Within r2SCAN+rVV10, (cyclopentadienyl)trimethoxohafnium adsorbed on a full inhibitor layer of (dimethylamino)trimethylsilane (bound by SiMe3(NMe2) → SiC5H14N* + ½ H2; 1.9 per nm²) on clean (0001) facet of Ru (1.57 nm² of surface per supercell) (remark: not checked against measurements) is found to have an adsorption energy of the intact molecule, negative when bound of -0.39 eV. Within HSE06-D3(BJ)//r2SCAN+rVV10, HfCl4 adsorbed on a full inhibitor layer of bis(dimethylamino)dimethylsilane (bound by SiMe2(NMe2)2 + H* → SiC4H12N* + C2H7N; 2.1 per nm²) on a-SiO₂ (4.1 OH/nm²) (1.45 nm² of surface per supercell) (remark: not checked against measurements; one patch of a glass that a learned potential made; the slab has a lower form) is found to have an adsorption energy of the intact molecule, negative when bound of -1.06 eV. Within RPBE//r2SCAN+rVV10, 3-hexyne adsorbed on bare W(110) (1.13 nm² cell) (remark: not checked against measurements) is found to have an adsorption energy of the intact molecule, negative when bound of -2.97 eV. Within r2SCAN+rVV10, tricarbonyl(trimethylenemethane)ruthenium adsorbed on a full inhibitor layer of butanal (bound by butanal → C4H7O* + ½ H2; 5.9 per nm²) on bare Mo(110) (1.54 nm² cell) (remark: not checked against measurements) is found to have an adsorption energy of the intact molecule, negative when bound of -0.49 eV. 1-octanethiol adsorbed on a-Al₂O₃ (7.2 OH/nm²) (2.22 nm² of surface per supercell) was studied in r2SCAN+rVV10 (remark: not checked against measurements; one patch of a glass that a learned potential made; the slab has a lower form), where its adsorption energy of the intact molecule, negative when bound equals -1.32 eV. RuO4 adsorbed on TiN(111):NH (one NH in each N site of the next layer to grow) (0.93 nm² of surface per supercell) was studied in r2SCAN+rVV10 (remark: not checked against measurements; a structure isn't fully relaxed; includes a rearrangement of the surface), where its adsorption energy of the intact molecule, negative when bound equals -2.79 eV. Aniline adsorbed on non-crystalline HfO₂ with an areal fluorine density of 6.7 atoms nm⁻² (1.19 nm² of surface per supercell) was studied in rev-vdW-DF2//r2SCAN+rVV10 (remark: not checked against measurements; includes a rearrangement of the surface; one patch of a glass that a learned potential made; the slab has a lower form), where its adsorption energy of the intact molecule, negative when bound equals -1.36 eV. MoCl5 adsorbed on a full inhibitor layer of (dimethylamino)trimethylsilane (bound by SiMe3(NMe2) + H* → SiC3H9* + C2H7N; 2.0 per nm²), less one molecule per cell, on β-Si3N4(0001) with 6.0 OH and 6.0 NH per nm² (1.50 nm² cell) was studied in HSE06-D3(BJ)//r2SCAN+rVV10 (remark: not checked against measurements; the slab has a lower form), where its adsorption energy of the intact molecule, negative when bound equals -1.46 eV. Within r2SCAN+rVV10, C6H6 adsorbed on bare Cu(111) (0.88 nm² cell) is found to have an adsorption energy of the intact molecule, negative when bound of -0.79 eV. Within HSE06-D3(BJ)//r2SCAN+rVV10, dimethylbis(methylcyclopentadienyl)hafnium adsorbed on dimerized Si(100)-(2×1) surface saturated with one H atom per dimer atom (1.18 nm² of surface per supercell) (remark: not checked against measurements; crowded by its periodic images) is found to have an adsorption energy of the intact molecule, negative when bound of -0.75 eV. Within rev-vdW-DF2//r2SCAN+rVV10, methoxo(methyl)bis(methylcyclopentadienyl)hafnium adsorbed on monoclinic ZrO₂(1̄11), hydroxylated (4.5 bridging OH per nm²) (1.33 nm² of surface per supercell) (remark: not checked against measurements; includes a rearrangement of the surface) is found to have an adsorption energy of the intact molecule, negative when bound of -1.22 eV. Within rev-vdW-DF2//r2SCAN+rVV10, MoO2Cl2 adsorbed on a full inhibitor layer of 3-hexyne (bound by hexyne → C6H9* + ½ H2; 3.0 per nm²) on clean (111) facet of Pt (1.67 nm² of surface per supercell) (remark: not checked against measurements) is found to have an adsorption energy of the intact molecule, negative when bound of -0.64 eV. Within HSE06-D3(BJ)//r2SCAN+rVV10, tricarbonyl(trimethylenemethane)ruthenium adsorbed on a full inhibitor layer of (dimethylamino)trimethylsilane (bound by SiMe3(NMe2) + H* → SiC3H9* + C2H7N; 2.7 per nm²), less one molecule per cell, on amorphous WO3 with 4.1 OH per nm² (a model of tungsten's native oxide) (1.46 nm² cell) (remark: not checked against measurements; one patch of a glass that a learned potential made) is found to have an adsorption energy of the intact molecule, negative when bound of -0.82 eV.